Computed values

We ran DFT (r2SCAN) on Pt<sub>5</sub>InP (P4/mmm, #123) and found that its density is 16.88 g/cm³, its cohesive energy is 5.39 eV/atom and its states at Fermi level is 0.178 per eV per atom. When MgAl2Te4 (P3m1) is calculated with vdW-DF3-opt2, the density is 4.52 g/cm³ and the energy above competing phases is 30 meV/atom. When PtB (P63/mmc) is calculated with DFT (r2SCAN), the density is 15.54 g/cm³, the energy above competing phases is 280 meV/atom, the cohesive energy is 5.87 eV/atom and the states at Fermi level is 0.43 per eV per atom. As measured, it has a density of 17.25 g/cm³ (hexagonal, theoretical density from lattice). We ran DFT (r2SCAN) on YCoGaGe<sub>2</sub> (I4mm, #107) and found that its density is 6.95 g/cm³, its energy above competing phases is 43 meV/atom, its cohesive energy is 4.38 eV/atom and its states at Fermi level is 0.29 per eV per atom. When Cs<sub>2</sub>Mg(OCN)<sub>4</sub> (I-42m, #121) is calculated with DFT (r2SCAN), the density is 1.43 g/cm³, the energy above competing phases is 144 meV/atom and the cohesive energy is 5.28 eV/atom. When In3TaSe4 (I-43m) is calculated with r2SCAN+rVV10, the density is 5.93 g/cm³, the energy above competing phases is 168 meV/atom and the cohesive energy is 3.92 eV/atom. We ran DFT (r2SCAN) on Cs<sub>6</sub>LaSc(AsO<sub>4</sub>)<sub>4</sub> (P2/m, #10) and found that its density is 4.78 g/cm³ and its energy above competing phases is 10 meV/atom. When Ca<sub>2</sub>PdH<sub>4</sub> (I4/mmm, #139) is calculated with r2SCAN+rVV10, the density is 3.71 g/cm³, the energy above competing phases is 15 meV/atom and the cohesive energy is 3.25 eV/atom. We ran DFT (r2SCAN) on Ca<sub>2</sub>ZnN<sub>2</sub> (I4/mmm, #139) and found that its density is 3.61 g/cm³, its energy above competing phases is -120 meV/atom and its cohesive energy is 3.91 eV/atom. When thorium oxytelluride (P4/nmm, #129) is calculated with DFT (r2SCAN), the density is 8.52 g/cm³, the energy above competing phases is -92 meV/atom and the cohesive energy is 6.58 eV/atom. In the lab, it shows a density of 9.72 g/cm³ (PbFCl type, X-ray density, X-ray diffraction). When BaNiSi<sub>3</sub>O<sub>9</sub> (P-6c2, #188) is calculated with DFT (r2SCAN), the density is 3.98 g/cm³, the energy above competing phases is 57 meV/atom and the cohesive energy is 5.90 eV/atom. We ran r2SCAN+rVV10 on Cs<sub>2</sub>PdF<sub>6</sub> (Fm-3m, #225) and found that its density is 4.63 g/cm³, its energy above competing phases is -64 meV/atom and its cohesive energy is 3.65 eV/atom. When KAg<sub>2</sub>TaS<sub>4</sub> (I-42m, #121) is calculated with r2SCAN+rVV10, the density is 5.32 g/cm³, the energy above competing phases is 46 meV/atom and the cohesive energy is 4.31 eV/atom. We ran DFT (r2SCAN) on BaPtCu (P63/mmc) and found that its density is 8.90 g/cm³, its energy above competing phases is 78 meV/atom, its cohesive energy is 4.39 eV/atom and its states at Fermi level is 0.39 per eV per atom. We ran DFT (r2SCAN) on D0a Cu<sub>3</sub>Al and found that its density is 7.50 g/cm³, its energy above competing phases is -2 meV/atom, its cohesive energy is 4.02 eV/atom and its states at Fermi level is 0.32 per eV per atom. When Ce<sub>3</sub>Ni<sub>4</sub>Si<sub>4</sub> (Immm, #71) is calculated with DFT (r2SCAN), the density is 6.71 g/cm³, the energy above competing phases is -1 meV/atom, the cohesive energy is 5.25 eV/atom and the states at Fermi level is 0.96 per eV per atom.